First-principles data

Hf5IrAu4 (P4/n, tetragonal); PBE; density: 15.95 g/cm³; energy above the lowest-energy combination of other phases: 81 meV atom⁻¹; E_coh per atom: 5.70 eV per atom; N(E_F): 0.60 per eV per atom
AgAuS (Pbcm, orthorhombic); PBEsol; density: 8.69 g/cm³; vs experimental value: AgAuS (petrovskaite): density = 9.44 g/cm³ (X-ray density)
Zr2Co3Si (R-3m); r²SCAN; density: 7.87 g/cm³; energy above the lowest-energy combination of other phases: 63 meV atom⁻¹; E_coh per atom: 5.51 eV per atom; N(E_F): 0.62 per eV per atom
Cs2AgAuCl6 (C2221, orthorhombic); r²SCAN+rVV10; density: 4.30 g/cm³; energy above the lowest-energy combination of other phases: 126 meV atom⁻¹; E_coh per atom: 2.90 eV per atom